When single Cs atom on free-standing monolayer 1H-WSe₂ with a V_WSe3 vacancy complex (one W and three neighbouring Se, cut from the upper face) (adsorbed state for incidence from below) is calculated with r²SCAN+rVV10 (remark: this method missed its lab check), the height above the sheet's mid-plane is -3.71 Å.
When NbP (space group I4₁md, tetragonal) (NbAs-type crystal, [001] tensile test, cell otherwise free to relax) is calculated with r²SCAN, the transverse strain (along [100], at 1% tensile strain) is -0.2 %, the transverse strain (along [100], at 2.5% tensile strain) is -0.6 %, the transverse strain (along [100], at 5% tensile strain) is -1.2 %, the transverse strain (along [100], at 7.5% tensile strain) is -1.8 %, the transverse strain (along [100], at 10% tensile strain) is -2.4 % and the transverse strain (along [100], at 12.5% tensile strain) is -2.9 %.
When the reaction O-H* + GeCl4 + NMe3 → O-GeCl3* + NMe3·HCl (first ligand exchange) on (101) surface of α-cristobalite SiO₂ with 4.9 Q³ silanols per nm² (in-plane supercell area of 1.63 nm²) is calculated with r²SCAN+rVV10 (remark: not checked against measurements), the co-adsorption energy of both molecules before reaction (negative if bound) is -1.42 eV, the reaction energy (from the separated reactants to the separated products) is -0.57 eV, the reaction energy (from the separated reactants to the separated products, at the best site found) is -0.78 eV, the reaction energy (from the separated reactants to the adsorbed products, before desorption) is -1.84 eV and the desorption energy of the gaseous product is 1.27 eV.
We ran HSE06//r²SCAN+rVV10 on the reaction H(surface) + 1/2 F2(g) → F(surface) + 1/2 H2(g) on H-terminated 4H-SiC(0001̄) (one H per top C) with 1.0 H per nm² replaced by F (surface area of 0.98 nm² per cell) (remark: r2SCAN+rVV10 missed its lab check on metals; on the hexagonally stacked one of this polytype's two terraces) and found that its mean reaction energy (from zero up to this coverage) is -1.33 eV.
We ran LAK with a full core hole on r²SCAN geometries on an O atom (neighbours Ga at 1.92 Å (which has 4 O), Ga at 1.96 Å (4 O), Ga at 1.97 Å (4 O), In at 2.45 Å (6 O); 2.22 Å from the defect) at an O vacancy (charge +2; the missing O was bonded to 1 In and 2 Ga; nearest metals Ga at 1.9 Å, Ga at 2.1 Å, In at 2.1 Å, In at 3.3 Å and Ga at 3.5 Å) in amorphous indium gallium zinc oxide with an atomic ratio of In:Ga:Zn = 3:2:1 (1 eV broadening, energies calibrated against the measured ZnO peak) (remark: not checked against measurements; a learned potential made the glass; includes a lasting rearrangement of the glass) and found that its peak cross-section of the O K-edge absorption (1st of 4 peaks) is 1.63 Mb, its peak cross-section of the O K-edge absorption (2nd of 4 peaks) is 0.79 Mb, its peak cross-section of the O K-edge absorption (3rd of 4 peaks) is 0.45 Mb and its peak cross-section of the O K-edge absorption (4th of 4 peaks) is 0.42 Mb.
We ran RPBE//rev-vdW-DF2 on I loss from SiH₂I₂* to give SiH₂I* and I* on the Si-terminated (112) facet of tetragonal-phase WSi₂ already covered by 5.6 I adatoms per nm² (in-plane cell area 1.24 nm²) (remark: the layer has a lower arrangement that the search missed; the surface itself rearranges; the layer rearranges into a higher form than its reference, and a lower one may exist; may include a further rebuilding of the surface) and found that its energy of the transition state relative to the gas-phase reactant is 3.27 eV and its energy of the transition state less that on the clean surface, both relative to the gas is 2.76 eV.
When a Cl atom (bonded to Al; accepting an H bond from O) of intact adsorbed AlMeCl2 on non-crystalline HfO₂ carrying 6.7 OH per nm² of surface (at a coverage of 0.84/nm²) is calculated with r²SCAN on r²SCAN+rVV10 geometries (remark: one small patch, and a learned potential made the glass; partly dissociated, with a bond stretched by over 18%), the Bader charge of Cl (ground state) is -0.82 e, the Bader charge of Cl (with the core hole, counting its charge) is -0.01 e and the adsorbate's gain of Bader electrons with the core hole (which overstates the charge transfer) is 0.14.
We ran r²SCAN on a Si vacancy near the interface of nitrided SiO2 on Si(110) (8.4 Å into the Si from interface 1, at a site bonded to 4 Si, Fermi level at the VBM of Si, against Si) (remark: one site in one model; not checked against measurements) and found that its formation energy (charge +2) is 4.22 eV, its formation energy (charge +1) is 3.99 eV, its formation energy (charge 0) is 3.98 eV, its formation energy (charge -1) is 4.48 eV and its formation energy (charge -2) is 5.14 eV.
We ran r²SCAN+rVV10 + SOC on adsorbed Ni atom (Ni_ad) on free-standing monolayer 1T-SnS₂ (remark: the adatom has sunk in, nearly as a split interstitial; such values missed their lab check) and found that its transition level above valence band (+1/0) is 0.88 eV, its transition level below conduction band (+1/0) is 1.08 eV and its transition level relative to the vacuum level (+1/0) is -6.23 eV.
We ran r²SCAN+rVV10//rev-vdW-DF2 on CH₂CHCH₂ on Ni-terminated δ-Ni₂Si(100) (b < a < c setting) with 5.7 SiCl nm⁻² preadsorbed (in-plane cell area 1.05 nm²) (remark: the same calculation in rev-vdW-DF2 missed its lab check on clean surfaces; the layer rearranges into a higher form than its reference, and a lower one may exist) and found that its formation energy (against CH4(g) and H2(g)) is 2.77 eV and its change in adsorption energy from the clean surface (positive if weaker) is 0.60 eV.
We ran RPBE ΔSCF on r²SCAN+rVV10 geometries on a C atom (bonded to N and 3 C) of intact adsorbed Ta(NtBu)(NEt2)3 on bare NiSi(010), in the setting Pnma, whose b is the shortest axis (coverage 0.44 per nm²) (remark: its lab check passed, but had no case like this; the thin slab distorts; the surface is metastable, as it has a lower form; the hole is probably overscreened in this small cell; a charge-transfer final state, so the main line may lie higher) and found that its core-level C 1s binding energy (from the Fermi level, calibrated to one measured line) is 286.64 eV.
We ran rev-vdW-DF2 with HSE06 band edges on a tungsten dopant on a zinc site in ordered Mg₀.₂₅Zn₀.₇₅Se (space group P4̄3m, cubic) (atomically ordered alloy, each species in equilibrium with its pure elemental phase) (remark: not checked against measurements) and found that its formation energy with Fermi level in mid gap is 4.20 eV and its most stable charge with Fermi level in mid gap is 2 e.
We ran TASK on r²SCAN geometries on InSb (F-43m) with Se on 3.12% of the Sb sites (4.5×10²⁰ cm⁻³) (periodic array of neutral dopants, at the undoped r2SCAN+rVV10 lattice, no spin-orbit coupling) (remark: not checked against measurements) and found that its band velocity relative to the undoped band's (corrected for the array's band folding, at the Fermi surface) is 0.92, its spectral weight kept by the unfolded band (at the Fermi surface) is 89 %, its share of the band on Se (at the Fermi surface) is 3.6 % and its share of the band on the replaced atom before doping (at the Fermi surface) is 1.6 %.
When the aqueous cleavage of the Si-C bond of SiF3-C6H5 (a cluster model of a low-k film, as made or after a plasma) by HF2⁻ (3 further explicit waters, etchant at 1 mol/L, associative path) is calculated with ωB97M-V/SMD//B3LYP-D4 (remark: this method missed its lab check), the gas-phase electronic part of the Gibbs energy barrier at 25 °C is 178.4 kJ/mol, the continuum solvation part of the Gibbs energy barrier at 25 °C is -87.9 kJ/mol, the zero-point part of the Gibbs energy barrier at 25 °C is -9.4 kJ/mol, the thermal enthalpy part of the Gibbs energy barrier at 25 °C is -2.3 kJ/mol and the entropic (-TΔS) part of the Gibbs energy barrier at 25 °C is 6.7 kJ/mol.
When the aqueous equilibrium [MoO2(HPO4)(OH)(H2O)2]⁻ ⇌ [MoO3(HPO4)]²⁻ + 2 H2O + H⁺ (ligand, in any protonation state: phosphate) is calculated with PBE0-D3(BJ)/SMD//B3LYP-D4 with no outer waters and a literature proton hydration energy (remark: the same calculation in ωB97M-V/SMD missed its lab check; the method's mean absolute error on like measurements is 4.1 log units), the pKa at 25 °C is 2.0.
We ran ωB97M-V//ωB97X-D3(BJ) on the gas-phase dissociative ionization e⁻ + TeMe(OtBu) → Te(OtBu) + CH3⁺ + 2 e⁻ (remark: not checked against measurements) and found that its thermochemical threshold energy at 0 K is 11.96 eV.
We ran rev-vdW-DF2 on MoO₂Cl₂ at Si-terminated MoSi₂(112) (tetragonal polymorph) precovered by 4.0 N(CH₃)₂ per nm² (in-plane cell area 1.24 nm²) (remark: this method missed its lab check on clean surfaces; the surface itself rearranges; it may split as it lands) and found that its adsorption energy (negative if bound) is -2.66 eV.
We ran CCSD(T)//ωB97X-D3(BJ) on the gas-phase dissociative ionization e⁻ + BCl(NMe2)2 → BCl(NMe2) + NMe2⁺ (rearranged) + 2 e⁻ (remark: not checked against measurements) and found that its thermochemical threshold energy at 0 K is 10.52 eV.
We ran PBEsol on HSE06 geometries on a technetium dopant on a zirconium site in monoclinic ZrO₂ (space group P2₁/c, monoclinic) (charge -1, spin 1, about C1 symmetry, nucleus: O with 2 Zr at 2.00 to 2.13 Å and 1 Tc at 2.02 Å, 2.02 Å from the atom with the most spin) and found that its isotropic ¹⁷O hyperfine coupling a is -0.06 MHz, its axial ¹⁷O hyperfine coupling b (A∥ = a + 2b) is -3.03 MHz, its quadrupole coupling eQVzz/h of ¹⁷O is -2.37 MHz and its net spin on the atom (in its Voronoi cell) is 0.046 electrons.
We ran HSE06 on the complex formed by a calcium dopant on an aluminum site and a calcium dopant on an aluminum site in wurtzite AlN (space group P6₃mc, hexagonal) (charge +1, spin 3/2, about C1 symmetry, nucleus: N with 3 Al at 1.90 to 1.94 Å and 1 Ca at 2.22 Å, 3.82 Å from the atom with the most spin) (remark: the ground state is unsure) and found that its net p spin on the atom (in its PAW sphere) is 0.495 electrons.
We ran r²SCAN ΔSCF on r²SCAN+rVV10 geometries on a Cl atom (bonded to Ga of the surface; accepting an H bond from O) of reacted SiMe3Cl (split into C3H10OSi (with OH from the slab, with no bond to the surface) and Cl (on Ga)) on (3OH + H₂O)/GaN(0001) with one adsorbate on each top-layer Ga (at a coverage of 0.95/nm²) (remark: its lab check passed, but had no case like this; the slab has an unscreened polarization field; the surface is metastable, as it has a lower form; the slab's own field lowers the top's lines by roughly 0.2 eV against the substrate's; other products may be lower) and found that its core-level Cl 2p3/2 binding energy (from the vacuum level of the adsorbate-free surface, calibrated to one measured line) is 203.53 eV.
When an O atom (bonded to 1 In and 3 Zn; 3.27 Å from the defect) at interstitial H (charge +1; as a hydroxyl; nearest metals Zn at 2.4 Å, Zn at 2.6 Å, Zn at 2.8 Å, Ga at 2.9 Å and In at 3.0 Å) in amorphous indium gallium zinc oxide with an atomic ratio of In:Ga:Zn = 1:1:2 is calculated with r²SCAN (remark: such values missed their lab check; a learned potential made the glass; includes a lasting rearrangement of the glass), the quadrupole coupling C_Q of ¹⁷O is -1.17 MHz and the field-gradient asymmetry η is 0.25.
We ran LAK on r²SCAN geometries on an O atom (bonded to 2 Ga and 1 Zn; 3.47 Å from the defect) at an O vacancy holding two H (charge 0; as two H on metals; the missing O was bonded to 2 Ga and 1 Zn; nearest metals Ga at 1.7 Å, Ga at 1.9 Å, Zn at 2.0 Å, Ga at 3.0 Å and Ga at 3.2 Å) in gallium zinc oxide (amorphous, 5 Ga per 1 Zn) (remark: such values missed their lab check; a learned potential made the glass) and found that its quadrupole coupling C_Q of ¹⁷O is -5.23 MHz.
When a surface Al atom (bonded to 4 O, and to Cl of the adsorbate; 1.0 Å below the adsorbate-free surface's top heavy atom) beside intact adsorbed ZrCl4 on bare a-Al₂O₃ surface (at a coverage of 0.90/nm²) is calculated with PBEsol ΔSCF on r²SCAN+rVV10 geometries (remark: its lab check passed, but had no case like this; one small patch, and a learned potential made the glass; at best metastable, as a reacted form is lower), the core-level Al 2p3/2 binding-energy shift (relative to the substrate's own line) is 0.48 eV.
When one Ar atom in amorphous phase of Hf₂Si₂O₅N₂ (at one cell's bottleneck, in a ring of 4 Hf, 1 Si and 5 O atoms, centred 1.85 Å from the nearest atom of the undisturbed glass, closest contact Ar to Hf 2.42 Å) is calculated with r²SCAN+rVV10 (remark: not checked against measurements; a learned potential made the glass; bonds of the glass change), the barrier to permeation (highest point of the easiest path through the glass, relative to the free gas) is 4.38 eV, the barrier to diffusion (highest point of the easiest path through the glass, relative to the lowest site) is 3.54 eV and the zero-point correction to the barrier to permeation is 0.04 eV.
When the complex formed by an indium dopant on a gallium site and a gallium vacancy defect in β-Ga₂O₃ (charge -2, spin 1/2, on the Ga site with 4 O at a mean 1.84 Å and the Ga site with 6 O at a mean 2.00 Å, about Cs symmetry, nucleus: Ga with 4 O at 1.83 to 1.87 Å, 3.23 Å from the atom with the most spin, mean of 2 alike) is calculated with r²SCAN on HSE06 geometries, the quadrupole coupling eQVzz/h of ⁶⁹Ga is 14.9 MHz and the net spin on the atom (in its Voronoi cell) is -0.001 electrons.
We ran r²SCAN-D4/SMD//B3LYP-D4 on Si-C cleavage by OH⁻(aq) in SiF₃-CH₂Si(OH)₃ (cluster model for SiC or SiCO) (associative pathway, 3 additional explicit waters, etchant concentration 1 mol/L) (remark: this method missed its lab check) and found that its Gibbs energy of the reactant complex relative to the separated reactants (25 °C) is -19.1 kJ/mol, its Gibbs energy of the first transition state relative to the separated reactants (2 Si-O bonds form and H transfer, 25 °C) is 34.8 kJ/mol, its Gibbs energy of the intermediate relative to the separated reactants (adduct, 25 °C) is -17.2 kJ/mol, its Gibbs energy of the second transition state relative to the separated reactants (Si-C breaks and H transfer, 25 °C) is 62.9 kJ/mol and its Gibbs energy of the product complex relative to the separated reactants (25 °C) is -159.1 kJ/mol.
We ran rev-vdW-DF2 on the band of the Si-H stretch of SiH2 bonded to C and Ge (2 modes per cell) at the reacting site after the step SiH3CH3(g) → SiH2CH3* + H* (at the two atoms of one dimer (bare Ge and bare Ge)) on clean Ge(001)-2×1 (2.6 nm² cell) (remark: not checked against measurements; the product may have lower forms) and found that its infrared intensity (per cell, field normal to the surface) is 27 km/mol.
When the cleavage of CH₃CHNCH₃* into CH₃CNCH₃* and H* on the Al/Cu-terminated (101) surface of θ-phase CuAl₂ is calculated with rev-vdW-DF2 (remark: not checked against measurements), the reaction energy (each species adsorbed separately) is 0.16 eV.
When a Zn atom (bonded to 4 O; to 5 O without the defect; 2.34 Å from the defect) at an O vacancy holding one H (charge +1; as H on metal; the missing O was bonded to 3 In and 1 Zn; nearest metals In at 2.0 Å, Zn at 2.3 Å, In at 2.4 Å, In at 2.5 Å and Zn at 2.8 Å) in amorphous In-Ga-Zn oxide (In:Ga:Zn = 2:1:3) is calculated with HSE06 on r²SCAN geometries (remark: such values missed their lab check; a learned potential made the glass), the quadrupole coupling C_Q of ⁶⁷Zn is -21.2 MHz.
When an O atom (bonded to 1 Ga and 3 Zn; 2.93 Å from the defect) at an O vacancy holding two H (charge +2; as one H on metal and a hydroxyl; the missing O was bonded to 1 Ga and 3 Zn; nearest metals Zn at 1.7 Å, Zn at 2.0 Å, Zn at 2.9 Å, Ga at 3.0 Å and Zn at 3.1 Å) in amorphous Ga-Zn oxide (Ga:Zn = 1:2) is calculated with r²SCAN (remark: such values missed their lab check; a learned potential made the glass; includes a lasting rearrangement of the glass; the sign means little, as η is near 1), the quadrupole coupling C_Q of ¹⁷O is 3.78 MHz and the field-gradient asymmetry η is 0.91.
We ran r²SCAN+rVV10 on sulfur-substituted monoclinic Hf₀.₅Zr₀.₅O₂, space group P21/c, with S on 1.56% of anion sites (0 GPa, Hf₁₆Zr₁₆O₆₃S quasirandom supercell, single configuration) (remark: not checked against measurements) and found that its mean optical permittivity is 4.86.